1. rhombohedral MgCdHg3Te5 [R3m]: TASK electron effective mass 0.04 m0
2. cubic KBa2ReO6 [Fm-3m]: LDA electron effective mass 0.81 m0